Computed values

At the LC-ωPBE-D3(BJ)/SMD//B3LYP-D4 level, the aqueous Ti(OH)3-OTi(OH)3 + HF2⁻ reaction (Ti–O cleavage, TiO2 cluster model) (6 additional explicit water molecules, 1 M etchant, pathway in which the metal first binds the incoming group) (remark: this method missed its lab check; includes the metal's uptake of water; the metal may hold too few waters; forms with a further bridge, which can be much lower, were left out) shows a Gibbs energy ΔG of the post-reactive complex relative to the reactants at infinite separation (25 °C) of -33.8 kJ/mol.

At the r²SCAN (VASP) level, magnesium on a gold site at a coherent twin boundary (CTB) on (111) in Au in Fm-3m, #225 (remark: not checked against measurements) shows a segregation energy at the site closest to the fault plane (negative = bound) of -0.003 eV and a minimum segregation energy among sites near the fault, negative if attractive of -0.007 eV.

At the r²SCAN+rVV10 level, HfO2 (monoclinic, P21/c) with anion-site fractions of 3.12% N and 3.12% H (variable-cell relaxation to zero stress, Hf32O60N2H2 supercell) (remark: not checked against measurements) shows a direction-averaged optical permittivity of 4.68.

According to rev-vdW-DF2//r²SCAN+rVV10, the etch step (*N)2Si(OH)2 + H3PO4(g) → (*N)Si(OH)2(OPO(OH)2)···*NH (H3PO4 adding across the Si-N back bond; once the site has reacted with 1 H2O; the site also has a dative bond to *NH2) on β-Si3N4 (0001) slab with 6.0 surface NH2 and 6.0 surface NH per square nanometer (lateral cell area of 1.50 nm²) (remark: not checked against measurements) has an E(product) − E(separated reactants) of -0.61 eV.

According to HSE06+D3(BJ), S-on-O substitution near the interface between an amorphous HfO2 overlayer and a WS2 monolayer (6.0 Å deep in the a-HfO2 layer measured from interface 1, bonded to 3 Hf) (remark: one site in one model; one charge is only metastable; this method missed its lab check; includes rebonding) has a frozen-geometry +1 → 0 transition level above the valence-band top of monolayer WS2 of 1.17 eV, an energy gained by relaxing the defect in charge state 0 from the geometry of charge state +1 of 1.18 eV and an offset ΔQ of the potential energy minima in the configuration coordinate diagram, +1/0 of 5.6 amu^½ Å.

At the PBEsol on HSE06 geometries level, La_Al–Cl_O in α-Al2O3 in R-3c, #167 (charge 0, spin 1/2, about C1 symmetry, nucleus: La with 8 O at 2.16 to 2.81 Å and 1 Cl at 2.61 Å, part of the defect and with the most spin) (remark: this charge is never the stable one) shows a N↑ − N↓ in the atom's Voronoi cell of 0.236 electrons.

According to LAK on r²SCAN geometries, a Ga atom (bonded to 4 O; 3.83 Å from the defect) at interstitial H (charge -1; as a hydroxyl; nearest metals Ga at 2.4 Å, Zn at 2.5 Å, Zn at 2.6 Å, Zn at 2.6 Å and Ga at 2.7 Å) in amorphous Ga-Zn mixed oxide with a molar Ga-to-Zn ratio of 2:1 (remark: such values missed their lab check; a learned potential made the glass; metals trap two of the electrons; includes a lasting rearrangement of the glass) has a nuclear quadrupole coupling constant C_Q of ⁷¹Ga of 18.3 MHz.

According to r²SCAN+rVV10, the band of the O-H stretch of hydrogen-bonded OH bonded to Si (the lower in wavenumber of 2 such; one mode per cell) at the reacting site after the step Hf-O-H* + GaMe3 → Hf-O-GaMe2* + CH4 (earlier: HfCl4 binds at O-H and loses Cl as HCl, then H2O replaces the grafted group's Cl with OH, releasing HCl (three times)) on alpha-cristobalite SiO2 (101) surface carrying 4.9 × 10¹⁴ single silanols/cm² (lateral cell size 1.6 nm²) (remark: such values missed their lab check in r2SCAN+rVV10; the product may have lower forms) has a harmonic vibrational frequency of 3046 cm-1 and a harmonic frequency with H replaced by D of 2232 cm-1.

At the r²SCAN+rVV10 level, a single Br atom on suspended graphene containing a 21.8° pentagon-heptagon tilt grain boundary (at the TS for diffusion through the layer) (remark: bonds of the sheet break open) shows a highest harmonic vibrational frequency of the guest (sheet fixed) of 391 cm-1 and a harmonic frequency of the adsorbate's 2nd highest mode (frozen substrate) of 314 cm-1.

According to HSE06 + a hydrogenic model with r²SCAN's band mass, the B_Mg defect in MgZnSe2 in P-4m2, #115 (alloy with an ordered atomic arrangement) (remark: the host's gap may be too narrow; this method missed its lab check) has an E(+/0) - E_VBM of 2.90 eV and a donor ionization energy (+/0) of 0.04 eV.

At the r²SCAN+rVV10 level, the reaction In-O + HBr → In-Br + H-O of one molecule with one In-O bond in a-In2O3 (representative In–O bond of 2.23 Å, attacked In 6-coordinated by O, leaving O bonded to 4 In at 101°, 103° and 114° to the bond, pristine glass before the molecule arrives) (remark: a learned potential made the glass) shows a QTAIM charge of the attacked In center of 1.95 e and a leaving O Bader charge of -1.26 e.

According to r²SCAN+rVV10, the reaction O-TiI3* + H2O → O-TiI2(OH)* + HI (co-reactant's ligand exchange; following O-H* + TiI4 → O-TiI3* + HI; the grafted Ti is bonded to one O and one OH of the surface) on hydroxylated anatase TiO2(001), with 4.7 terminal OH per nm² (1.28 nm² cell) has a zero-point vibrational energy (ZPVE) correction to the adsorption energy of the reactant before it reacts of 0.11 eV and a zero-point vibrational energy (ZPVE) correction to the reaction energy between separated reactants and separated products of -0.08 eV.